Computed values

Within PBEsol, a neutral Vac_Ga center in tetragonal Mg4RhGa (I4/mcm) (24-atom supercell) is found to have a N(E) within ~0.4 eV of E_F of 0.422 states/eV per atom.

A Cd_Zn center in tetragonal Pt2PdZn4 (I4/mmm) (1/16 substitution) was studied in r2SCAN, where its N(E) within ~0.4 eV of E_F equals 0.267 states/eV per atom.

Within r2SCAN, cubic ZrNbRu2 (Fm-3m) is found to have a N(E) within ~0.4 eV of E_F of 1.028 states/eV per atom.

Within HSE06, trigonal Ni2Ag2Cu2Al9 (P3m1) is found to have a N(E) within ~0.4 eV of E_F of 0.190 states/eV per atom.

Within HSE06, BaBiSb (C2/c) is found to have a N(E) within ~0.4 eV of E_F of 0.437 states/eV per atom.

Within HSE06, a Hf_Ca center in cubic CaAgCu4 (F-43m) (1/4 substitution) is found to have a N(E) within ~0.4 eV of E_F of 0.376 states/eV per atom.

A Ta_V center (site 1 of 2) in monoclinic ZrV2SnSe8 (P2/m) (1/4 substitution) was studied in r2SCAN+D3(BJ), where its N(E) within ~0.4 eV of E_F equals 0.435 states/eV per atom, its degree of spin polarisation around E_F equals 62.65 %, its net spin magnetisation per cell equals 3.92 μ_B and its largest local magnetic moment (spin contribution) equals 1.905 μ_B.

A neutral Ag vacancy (next to 2 Ag, 9 Al and 1 Cu) in Ag2CuAl4 (Imm2) (35-atom cell) was studied in rev-vdW-DF2, where its N(E) within ~0.4 eV of E_F equals 0.340 states/eV per atom.

orthorhombic La3Ga3Al8 (Immm) was studied in LDA, where its N(E) within ~0.4 eV of E_F equals 0.329 states/eV per atom.

A Mg_Ge center in tetragonal Hf3Ge2 (P4/mbm) (1/12 substitution) was studied in optB88-vdW, where its N(E) within ~0.4 eV of E_F equals 0.708 states/eV per atom.

A Nb_Ta center in tetragonal TaIr5Al4 (P4/mmm) (1/4 substitution) was studied in PBEsol, where its N(E) within ~0.4 eV of E_F equals 0.213 states/eV per atom.

hexagonal SrMg5 (P6/mmm) was studied in vdW-DF-C09, where its N(E) within ~0.4 eV of E_F equals 0.537 states/eV per atom.

Within HLE17, Ag substituting for Mn in MnFe2Si (Fm-3m) (1 in 8) is found to have a N(E) within ~0.4 eV of E_F of 0.979 states/eV per atom, a degree of spin polarisation around E_F of -54.11 %, a net spin magnetisation per cell of 52.47 μ_B and a largest local magnetic moment (spin contribution) of 3.080 μ_B.

Within r2SCAN, a B_C center (next to 6 Ti) in trigonal Ti3TaAl2C2 (P3m1) (25% B doping) is found to have a N(E) within ~0.4 eV of E_F of 0.437 states/eV per atom.

Within r2SCAN, tetragonal Hf2Pt12AlGa (I4/mmm) is found to have a N(E) within ~0.4 eV of E_F of 0.465 states/eV per atom and an E_mix (ref. HfPt6Ga and HfPt6Al, both P4/mmm) of 0.597 meV per atom.

Within PBEsol, S substituting for As in Cs3As (P63cm) (1 in 6) is found to have a N(E) within ~0.4 eV of E_F of 0.290 states/eV per atom.

Al substituting for Mo in gamma-MoC (P-6m2) (1 in 18) was studied in PBEsol, where its N(E) within ~0.4 eV of E_F equals 0.325 states/eV per atom.

Mo substituting for Y in YB4 (P4/mbm) (1 in 8) was studied in BEEF-vdW, where its N(E) within ~0.4 eV of E_F equals 0.165 states/eV per atom.

A neutral Vac_Sr center in tetragonal Sr2RuRhGe2 (P-4m2) (24-atom supercell) was studied in MS-PBEl, where its N(E) within ~0.4 eV of E_F equals 0.432 states/eV per atom.

A neutral Mn_V center in tetragonal TaV2Mn3 (P4/mmm) (24-atom supercell) was studied in r2SCAN+rVV10 (remark: doubtful: the cells may be in different spin or electronic states, so their differences needn't come from the stated change), where its N(E) within ~0.4 eV of E_F equals 0.544 states/eV per atom, its degree of spin polarisation around E_F equals -3.34 %, its net spin magnetisation per cell equals 7.556 μ_B and its largest local magnetic moment (spin contribution) equals 3.239 μ_B.

Within LDA, Ca5Ir3O12 (P-62m) is found to have a N(E) within ~0.4 eV of E_F of 0.558 states/eV per atom.

Within MS1, a Rh_Ti center (3-fold site) in rhombohedral Ti8C5 (R-3m) (1/16 substitution) is found to have a N(E) within ~0.4 eV of E_F of 0.497 states/eV per atom.

NaCd7O8 (P4/mmm) (far pair) was studied in PBEsol, where its N(E) within ~0.4 eV of E_F equals 0.511 states/eV per atom and its pairwise interaction energy ΔE_int (positive = repulsive) equals 0.310 eV.

A Ge_Bi center in rhombohedral Cu4BiP10 (R3m) (1/4 substitution) was studied in HSE06, where its N(E) within ~0.4 eV of E_F equals 0.133 states/eV per atom.

rhombohedral Sr5Ga9 (R-3m) was studied in vdW-DF-C09, where its N(E) within ~0.4 eV of E_F equals 0.407 states/eV per atom.

Within vdW-DF-cx, BaAs (P-1) is found to have a N(E) within ~0.4 eV of E_F of 0.182 states/eV per atom.

Within HSE06, a Mn_Ta center (next to 6 Ir, 5 Si and 4 Ta) in monoclinic ZrTa3Ir4Si4 (Pm) (1/6 substitution) is found to have a N(E) within ~0.4 eV of E_F of 0.325 states/eV per atom, a degree of spin polarisation around E_F of 0.79 %, a net spin magnetisation per cell of 3.82 μ_B and a largest local magnetic moment (spin contribution) of 4.208 μ_B.

V substituting for Al (site 1 of 3) in WAl5 (P6322) (1 in 40) was studied in PBEsol, where its N(E) within ~0.4 eV of E_F equals 0.263 states/eV per atom.

An Ag_Cu center (site 3 of 4) in monoclinic MgY3Cu8 (Cm) (1/24 substitution) was studied in HSE06, where its N(E) within ~0.4 eV of E_F equals 0.478 states/eV per atom.

A neutral Vac_Co center in tetragonal Zr4CoGa (P4/mcc) (24-atom supercell) was studied in BEEF-vdW, where its N(E) within ~0.4 eV of E_F equals 1.318 states/eV per atom.

A Sc_Ca center (16-fold site) in monoclinic Ca3Au2Ga7 (C2/m) (1/9 substitution) was studied in PBEsol, where its N(E) within ~0.4 eV of E_F equals 0.359 states/eV per atom.

monoclinic TiCo2NiSi2 (P21/m) was studied in mBEEF, where its N(E) within ~0.4 eV of E_F equals 0.597 states/eV per atom.